Formula & Symmetry & Theory & Result \\
\hline
ZrS & P4/nmm & DFT (r2SCAN) & Zr 4d PDOS per atom integrated over occupied states 3.2; band center ε_4d − E$_{F}$ of occupied Zr states -3.36 eV; S 3p PDOS per atom integrated over occupied states 4.5; band center ε_3p − E$_{F}$ of occupied S states -5.59 eV \\
Sr$_{2}$ScPd$_{4}$Sb$_{3}$ & P-4m2 & DFT (r2SCAN) & Sb 5p PDOS per atom integrated over occupied states 3.9; band center ε_5p − E$_{F}$ of occupied Sb states -3.23 eV \\